- Q³ α-cristobalite SiO2(101) surface (4.9 SiOH nm⁻²), band of the skeletal bend at CH bonded to two C and Hf (mixed with the bend of CH bonded to two C and Hf; skeletal bend at Hf bonded to 10 C, Cl and O; the higher in wavenumber of 2 such; 4 modes per cell) at the reacting site after the step O-H* + HfCp2Cl2 → O-Hf(C5H5)2Cl* + HCl, 1.6 nm² cell: GGA-PBEsol (remark: such values missed their lab check in r2SCAN+rVV10; the product may have lower forms) intensity-weighted band center in the harmonic approximation 828 cm-1